Calculated properties

The nearest metal to an H on metal at an O vacancy holding one H (charge -1; with two electrons trapped on metals) in non-crystalline In–Ga–Zn oxide with [In]:[Ga]:[Zn] = 2:3:1 was studied in r2SCAN ΔSCF (remark: not checked against measurements; a learned potential made the glass; some sites may ionize in a larger cell; some sites include a lasting rearrangement of the glass; most sites are probably less stable than at charge +1), where its Zn 2p XPS BE shift variability between sites where the probed atom is Zn (1 SD, n = 4) equals 0.39 eV.